According to DFT-PBEsol, NbCo2Cu in No. 225 has a min. optical phonon freq. at Γ (imag. as negative) of 210.0 1/cm.
According to PET-OMat-S (machine-learned potential), ordered Mg2RhSn0.5Ge0.5 in No. 187 has a min. optical phonon freq. at Γ (imag. as negative) of 73.55 1/cm.
At the PET-OMat-S (machine-learned potential) level, Sc3Ir2Co in No. 65 shows a min. optical phonon freq. at Γ (imag. as negative) of 96.33 1/cm.
At the MACE-MPA-0 (machine-learned potential) level, FeCoNi3 in No. 63 shows a min. optical phonon freq. at Γ (imag. as negative) of 121.2 1/cm.
According to DFT-PBEsol, Ta3Ru2Al in No. 123 has a min. optical phonon freq. at Γ (imag. as negative) of 72.68 1/cm.
At the DFT-PBEsol level, GaAlSe3 in R3c shows a min. optical phonon freq. at Γ (imag. as negative) of 81.48 1/cm.
According to PET-OMAD-S (machine-learned potential), Nb5WMo4 in P4/mmm has a min. optical phonon freq. at Γ (imag. as negative) of 43.34 1/cm.
At the MACE-MPA-0 (machine-learned potential) level, Ni2CuAl4 in No. 166 shows a min. optical phonon freq. at Γ (imag. as negative) of 117.1 1/cm.
According to MACE-MPA-0 (machine-learned potential), ZnV2O6 (zinc metavanadate) in No. 38 has a min. optical phonon freq. at Γ (imag. as negative) of 70.43 1/cm.
At the DFT-PBEsol level, TiCoGe in No. 62 shows a min. optical phonon freq. at Γ (imag. as negative) of 88.18 1/cm.
At the SevenNet-0 (machine-learned potential) level, Ga3PAsSb in No. 36 shows a min. optical phonon freq. at Γ (imag. as negative) of 41.63 1/cm.
At the DFT-PBEsol level, MgLaPt4Al2 in No. 166 shows a min. optical phonon freq. at Γ (imag. as negative) of 63.13 1/cm.
According to MACE-MPA-0 (machine-learned potential), Ru3PtGeSi3 in No. 99 has a min. optical phonon freq. at Γ (imag. as negative) of -28.05 1/cm.
According to DFT-PBEsol, Sn3Si6C in No. 44 has a min. optical phonon freq. at Γ (imag. as negative) of 53.25 1/cm.
According to DFT-PBEsol, Sc6S5 in No. 12 has a min. optical phonon freq. at Γ (imag. as negative) of 132.6 1/cm.
At the DFT-PBEsol level, La2ZnPtO6 in No. 148 shows a min. optical phonon freq. at Γ (imag. as negative) of 40.84 1/cm.
At the SevenNet-l3i5 (machine-learned potential) level, SrMnNiAs2 in I-4m2 shows a min. optical phonon freq. at Γ (imag. as negative) of 77.86 1/cm.
According to DFT-PBEsol, Au2In6Sn in No. 164 has a min. optical phonon freq. at Γ (imag. as negative) of 27.57 1/cm.
At the PET-OMat-S (machine-learned potential) level, Ag4In5 in C2/m shows a min. optical phonon freq. at Γ (imag. as negative) of 17.65 1/cm.
At the SevenNet-0 (machine-learned potential) level, quaternary Heusler CrFeCoGe shows a min. optical phonon freq. at Γ (imag. as negative) of 42.86 1/cm.
According to PET-OMAD-S (machine-learned potential), ScTi2PtN in No. 140 has a min. optical phonon freq. at Γ (imag. as negative) of 78.80 1/cm.
At the PET-OMat-S (machine-learned potential) level, YScPt2 in No. 225 shows a min. optical phonon freq. at Γ (imag. as negative) of 42.99 1/cm.
At the DFT-PBEsol level, CaPtH4 in No. 71 shows a min. optical phonon freq. at Γ (imag. as negative) of 98.18 1/cm.
According to rVV10, ordered In0.375Ga0.625Se0.5S0.5 in No. 6 has a min. optical phonon freq. at Γ (imag. as negative) of 41.17 1/cm.
At the DFT-PBEsol level, KLiMgO2 in No. 12 shows a min. optical phonon freq. at Γ (imag. as negative) of 63.40 1/cm.
According to MACE-MPA-0 (machine-learned potential), BaPd8P2 in No. 12 has a min. optical phonon freq. at Γ (imag. as negative) of 59.87 1/cm.
According to MACE-MPA-0 (machine-learned potential), Hf3Co2Zn3 in P-62m has a min. optical phonon freq. at Γ (imag. as negative) of 70.54 1/cm.
At the DFT-PBEsol level, IrRh2Al3 in No. 123 shows a min. optical phonon freq. at Γ (imag. as negative) of 103.3 1/cm.
At the EAM (force field) level, Pd7Ag6 in No. 166 shows a min. optical phonon freq. at Γ (imag. as negative) of 37.90 1/cm.
At the PET-OMat-S (machine-learned potential) level, Nb2AsP in Imm2 shows a min. optical phonon freq. at Γ (imag. as negative) of 110.2 1/cm.
At the PET-OMat-S (machine-learned potential) level, Sc4RhCu2Ga in No. 166 shows a min. optical phonon freq. at Γ (imag. as negative) of 80.80 1/cm.
According to EAM (force field), FeCo3Pd2 in P3m1 has a min. optical phonon freq. at Γ (imag. as negative) of 51.59 1/cm.